According to GGA-PBEsol, SnSi7Ge8 (space group P-4m2) (+3% shear strain between [001] and [100]) has a mean nearest-neighbour distance of 2.411 Å, a shortest Si–X distance (X in the first shell) of 2.391 Å and a maximum distance from Si to its first-shell neighbors of 2.435 Å.

According to GGA-PBE, MnCoNi6 (space group P4/mmm) (+4.5% biaxial strain in the (001) plane, other dimensions held) has a mean nearest-neighbour distance of 2.550 Å, a shortest Ni–X distance (X in the first shell) of 2.530 Å and a maximum distance from Ni to its first-shell neighbors of 2.619 Å.

At the r²SCAN level, ScInBi2O6 (space group R3) (+2.25% shear strain between [0001] and [11-20]) shows a mean nearest-neighbour distance of 2.127 Å, a shortest O–X distance (X in the first shell) of 2.063 Å and a maximum distance from O to its first-shell neighbors of 2.583 Å.

According to GGA-PBE, TaVO5 (space group Cmcm) (on the lattice of TaNbO5) has a mean nearest-neighbour distance of 1.894 Å and an average V-site bond length (5 nearest neighbors) of 1.876 Å.

According to GGA-PBE, Li4CoF7 (space group F-43m) (+1.5% biaxial strain in the (001) plane) (remark: doubtful: the cells may differ in a second way, such as a distortion that only some of them made, so their differences needn't come from the stated change) has a mean nearest-neighbour distance of 1.848 Å, a shortest Li–X distance (X in the first shell) of 1.789 Å, a maximum distance from Li to its first-shell neighbors of 1.949 Å and a lattice strain perpendicular to the (001) planes of -2.276 %.

At the PBE+D3(BJ) level, VS2 (space group P-3m1) (+3.6% biaxial strain in the (0001) plane, other dimensions held) shows a mean nearest-neighbour distance of 2.361 Å, a shortest V–X distance (X in the first shell) of 2.361 Å and a maximum distance from V to its first-shell neighbors of 2.361 Å.

At the GGA-PBE level, Hg2O (space group Pn-3m) (on the lattice of Ag2O) shows a mean nearest-neighbour distance of 2.088 Å and an average Hg-site bond length (2 nearest neighbors) of 2.088 Å.

According to GGA-PBE, a sheet of O3Br has a mean nearest-neighbour distance of 1.708 Å, a thickness excluding van der Waals radii of 2.418 Å, a b lattice parameter of 11.01 Å and an avg. 1NN shell distance (Br site) of 1.870 Å.

At the GGA-PBEsol level, TaNbC (space group P2/m) (+1% biaxial strain in the (001) plane, other dimensions held) shows a mean nearest-neighbour distance of 2.183 Å, a shortest C–X distance (X in the first shell) of 2.181 Å and a maximum distance from C to its first-shell neighbors of 2.193 Å.

According to GGA-PBE, InGaTe2 (space group I222) (+2% uniaxial strain along [100], other dimensions held) has a mean nearest-neighbour distance of 2.919 Å, a shortest Ga–X distance (X in the first shell) of 2.695 Å and a maximum distance from Ga to its first-shell neighbors of 3.661 Å.

According to GGA-PBE, Au2TiMoO6 (space group P4/mmm) (on the lattice of Ag2TiMoO6) has a mean nearest-neighbour distance of 2.062 Å and an average Au-site bond length (12 nearest neighbors) of 2.777 Å.

At the GGA-PBE level, Rb3TiF7 (space group P4/mbm) (on the lattice of Cs3TiF7) shows a mean nearest-neighbour distance of 2.320 Å and an avg. 1NN shell distance (Rb site) of 3.203 Å.

At the r²SCAN level, WCo3PtNi3 (space group P-4m2) (+2% uniaxial strain along [110], other dimensions held) shows a mean nearest-neighbour distance of 2.547 Å, a shortest W–X distance (X in the first shell) of 2.535 Å and a maximum distance from W to its first-shell neighbors of 2.633 Å.

According to GGA-PBEsol, zinc blende GaP (+1.5% shear strain between [110] and [001]) has a mean nearest-neighbour distance of 2.346 Å, a shortest Ga–X distance (X in the first shell) of 2.346 Å and a maximum distance from Ga to its first-shell neighbors of 2.361 Å.

At the r²SCAN level, Ag2Cu3InSn2 (space group Pm) (+3% shear strain between [001] and [010]) shows a mean nearest-neighbour distance of 2.641 Å, a shortest In–X distance (X in the first shell) of 2.746 Å and a maximum distance from In to its first-shell neighbors of 2.970 Å.

At the GGA-PBE level, PbGe3 (space group R3m) (on the lattice of SnGe3) shows a mean nearest-neighbour distance of 2.528 Å and an average Pb-site bond length (4 nearest neighbors) of 2.673 Å.

According to GGA-PBEsol, Pb2TiSnO6 (space group Pmm2) (on the lattice of Pb2ZrSnO6) has a mean nearest-neighbour distance of 2.065 Å and an average Ti-site bond length (6 nearest neighbors) of 2.043 Å.

At the GGA-PBEsol level, PbSi5C6 (space group P3m1) (+1.6% biaxial strain in the (10-10) plane, other dimensions held) shows a mean nearest-neighbour distance of 1.924 Å, a shortest C–X distance (X in the first shell) of 1.850 Å and a maximum distance from C to its first-shell neighbors of 1.957 Å.

According to GGA-PBEsol, ZnB4Ge (space group Pmmm) (on the lattice of ZnB4Sn) has a mean nearest-neighbour distance of 2.050 Å and an average Ge-site bond length (12 nearest neighbors) of 2.608 Å.

At the r²SCAN level, Al6N5P (space group P3m1) (on the lattice of Ga6N5P) shows a mean nearest-neighbour distance of 1.974 Å and an avg. 1NN shell distance (Al site) of 1.975 Å.

At the GGA-PBEsol level, a 2D sheet of C (+1.5% biaxial strain in its plane) shows a mean nearest-neighbour distance of 1.442 Å, a thickness excluding van der Waals radii of 0.000 Å, a shortest C–X distance (X in the first shell) of 1.442 Å and a maximum distance from C to its first-shell neighbors of 1.442 Å.

According to GGA-PBEsol, Mo6PtNi (space group P4/mmm) (on the lattice of Fe6PtNi) has a mean nearest-neighbour distance of 2.477 Å and an avg. 1NN shell distance (Mo site) of 2.614 Å.

At the GGA-PBEsol level, La2RuAlO6 (space group I4/m) (+1% biaxial strain in the (001) plane, other dimensions held) shows a mean nearest-neighbour distance of 2.028 Å, a shortest Al–X distance (X in the first shell) of 1.890 Å and a maximum distance from Al to its first-shell neighbors of 1.906 Å.

According to GGA-PBEsol, Tl3AsSe2S (space group Cm) (+2.25% biaxial strain in the (001) plane, other dimensions held) has a mean nearest-neighbour distance of 2.645 Å, a shortest As–X distance (X in the first shell) of 2.254 Å and a maximum distance from As to its first-shell neighbors of 2.430 Å.

At the GGA-PBEsol level, Pb2ZrTiO6 (space group P4mm) (+2.4% biaxial strain in the (001) plane, other dimensions held) shows a mean nearest-neighbour distance of 2.083 Å, a shortest O–X distance (X in the first shell) of 1.771 Å and a maximum distance from O to its first-shell neighbors of 2.091 Å.

At the GGA-PBE level, CdZn2O3 (space group P3m1) (+2% biaxial strain in the (0001) plane, other dimensions held) shows a mean nearest-neighbour distance of 2.043 Å, a shortest Cd–X distance (X in the first shell) of 2.185 Å and a maximum distance from Cd to its first-shell neighbors of 2.258 Å.

According to GGA-PBEsol, a 2D sheet of ZrSeTe (-1.5% biaxial strain in its plane) has a mean nearest-neighbour distance of 2.731 Å, a thickness excluding van der Waals radii of 3.444 Å, a shortest Te–X distance (X in the first shell) of 2.898 Å and a maximum distance from Te to its first-shell neighbors of 2.898 Å.

At the r²SCAN level, SrAlSn (space group P6_3/mmc) (on the lattice of SrGaSn) shows a mean nearest-neighbour distance of 2.926 Å and an average Al-site bond length (7 nearest neighbors) of 3.054 Å.

According to GGA-PBEsol, NiCuIn2 (space group P2/m) (on the lattice of NiAuIn2) has a mean nearest-neighbour distance of 2.692 Å and an average Cu-site bond length (10 nearest neighbors) of 2.752 Å.

At the r²SCAN level, CdSiO3 (space group Imm2) (on the lattice of ZnSiO3) shows a mean nearest-neighbour distance of 1.781 Å and an average Cd-site bond length (4 nearest neighbors) of 2.116 Å.

At the GGA-PBEsol level, GeSi3O8 (space group C2) (-1.5% uniaxial strain along [010], other dimensions held) shows a mean nearest-neighbour distance of 1.634 Å, a shortest Ge–X distance (X in the first shell) of 1.741 Å and a maximum distance from Ge to its first-shell neighbors of 1.743 Å.

At the r²SCAN level, PtSn4 (space group Ccce) (+3% uniaxial strain along [001], other dimensions held) shows a mean nearest-neighbour distance of 2.810 Å, a shortest Sn–X distance (X in the first shell) of 2.810 Å and a maximum distance from Sn to its first-shell neighbors of 2.850 Å.